crystal & case & theory & remark & absorption energy (P taken from gaseous PH3 minus 3/2 H2, negative if exothermic) [eV] & energy relative to P on the surface [eV] \\
\hline
interstitial phosphorus just below the molybdenum (111) surface & 1.9 × 10¹⁴ P atoms/cm², most stable position in the 2.15–4.3 Å depth range & rev-vdW-DF2 & this method missed its lab check on pure metals; run without spin, though it may be magnetic; metastable, as a structure with a displaced host atom lies over 1 eV lower & 3.06 & 5.66 \\